r2SCAN gives an O atom (bonded to 3 Ga; 2.19 Å from the defect) at an O vacancy holding two H (charge +2; as one H on metal and a hydroxyl; the missing O was bonded to 2 In and 2 Ga; nearest metals Ga at 1.8 Å, In at 2.0 Å, Ga at 2.4 Å, In at 2.6 Å and In at 3.7 Å) in amorphous InGaZnO4 quenched at 270 K/ps (remark: not checked against measurements; a learned potential made the glass; without the cell's charged background, about 0.2 eV higher per unit of positive charge; with the core hole its sign may differ) an initial-state chemical shift of the O 1s binding energy from its mean in the defect-free film of 0.65 eV and an initial-state O 1s core-level binding energy shift relative to the same atom in the defect-free structure of 0.85 eV.
r2SCAN gives an O atom (neighbours Ga at 1.82 Å (which has 4 O), In at 2.13 Å (5 O), In at 2.34 Å (6 O); 3.25 Å from the defect) at an O vacancy holding two H (charge 0; as two H on metals; the missing O was bonded to 2 In and 1 Ga; nearest metals Ga at 1.9 Å, In at 2.1 Å, In at 2.2 Å, Ga at 3.6 Å and In at 3.7 Å) in amorphous indium-gallium oxide (1:1 In:Ga) (remark: not checked against measurements; a learned potential made the glass; with the core hole its sign may differ) an initial-state chemical shift of the O 1s binding energy from its mean in the defect-free film of -0.20 eV and an initial-state O 1s core-level binding energy shift relative to the same atom in the defect-free structure of 0.43 eV.